DFT results

Crystal & Space group & Case & Theory & CBM depth below vacuum [eV] \\
\hline
Fe3Si2O8 & P21/c & (100) surface, ending in O over FeSiO2, from the bulk band edges & DFT-HSE06 & 5.19 \\
Y2NiAlO6 & P21/c & (001) surface, ending in half a plane of O over Y2O2, from the bulk band edges & r²SCAN+U & 5.47 \\